Computed values

Formula & Space group & Functional & Remark & Enthalpy of mixing ΔH_mix from the Fm-3m end members YS and YP [meV atom⁻¹] \\
\hline
Y2PS & P4/mmm & SCAN & doubtful: it includes the strain energy of another functional's geometry & -64.22 \\